Computed values

HSE06-D3(BJ)//r²SCAN+rVV10 run on otherwise H-covered Si(001)-2×1 with rebonded SB steps, reaction C2H2(g) → C2H2* (addition to dangling bonds; one C atom bonds to each site) at the two atoms of the upper terrace's last dimer (bare Si and bare Si), 4.73 nm² cell (remark: r2SCAN+rVV10 missed its lab check on barriers) finished: activation barrier relative to the adsorbed state = 0.04 eV, transition-state energy relative to the separated reactants = -0.72 eV, reverse barrier = 2.44 eV, overall kinetic barrier (largest cumulative energy climb between any state and a later one) = 0.04 eV
r²SCAN+rVV10 run on hydrogen-passivated (2×1) reconstruction of the silicon (001) surface, outside the reaction site, reaction AsH2C(CH3)3(g) → AsHC(CH3)3* + H* (dissociative adsorption; AsHC(CH3)3 goes to the Si atom and H to the Ge atom) at the two atoms of one dimer (bare Si and bare Ge), 2.36 nm² simulation cell (remark: this method missed its lab check on barriers) finished: activation barrier relative to the adsorbed state = 0.55 eV, transition-state energy relative to the separated reactants = -0.83 eV, reverse barrier = 1.53 eV
RPBE//r²SCAN+rVV10 run on bare Pt(111), reaction HfCl4 → HfCl3* + Cl* (dissociative adsorption), 1.07 nm² cell (remark: r2SCAN+rVV10 missed its lab check on barriers; its electronic state is in doubt) finished: activation barrier relative to the adsorbed state = 0.41 eV, transition-state energy relative to the separated reactants = 0.51 eV, reverse barrier = 0.20 eV, overall kinetic barrier (largest cumulative energy climb between any state and a later one) = 0.51 eV
optB88-vdW//r²SCAN+rVV10 run on β-Si3N4(0001) with 6.0 OH and 6.0 NH per nm², reaction O-H* + MoCl5 → O-MoCl4* + HCl, 1.50 nm² cell (remark: r2SCAN+rVV10 missed its lab check on barriers; a higher saddle may lie on the way; includes a surface proton's move; the slab has a lower form) finished: activation energy from the adsorbed state = 1.62 eV
RPBE//r²SCAN+rVV10 run on bare (001) face of TiSi2 in the C54 structure (Strukturbericht notation), reaction EtOH → OEt* + H* (by O-H scission; EtOH = ethanol), 1.57 nm² periodic slab model (remark: r2SCAN+rVV10 missed its lab check on barriers; the slab has a lower form) finished: activation energy from the adsorbed state = 0.55 eV, transition-state energy relative to the separated reactants = 0.05 eV
ωB97M-V//r²SCAN+rVV10 run on hydroxylated (101) surface of α-cristobalite SiO2, 4.9 OH nm⁻², all single silanols, reaction O-H* + SiH3(NSi2H6) → O-SiH3* + disilazane (first ligand exchange), 1.63 nm² simulation cell (remark: r2SCAN+rVV10 missed its lab check on barriers) finished: activation barrier relative to the adsorbed state = 0.82 eV, transition-state energy relative to the separated reactants = 0.29 eV, activation energy of the reverse reaction starting from the adsorbed products = 1.27 eV, effective energy barrier including the desorption step (largest climb from any state to any later state) = 0.82 eV
rev-vdW-DF2//r²SCAN+rVV10 run on clean TiN(100), reaction Ru(tmm)(CO)3 → Ru(tmm)(CO)2* + CO* (Ru(tmm)(CO)3 = tricarbonyl(trimethylenemethane)ruthenium) at a full inhibitor layer of ethanol (bound by EtOH → C2H5O* + ½ H2; 6.7 per nm²), 1.78 nm² periodic slab model (remark: not checked against measurements; its electronic state is in doubt) finished: activation energy from the adsorbed state = 2.51 eV
r²SCAN+rVV10 run on hydroxylated monoclinic ZrO2(001) surface with a bridging OH density of 7.5 nm⁻², reaction O-H* + AlEt3 → O-AlEt2* + C2H6 (first ligand exchange), 1.07 nm² simulation cell (remark: this method missed its lab check on barriers) finished: activation barrier relative to the adsorbed state = 0.29 eV, transition-state energy relative to the separated reactants = -1.63 eV, activation energy of the reverse reaction starting from the adsorbed products = 1.20 eV, effective energy barrier including the desorption step (largest climb from any state to any later state) = 0.34 eV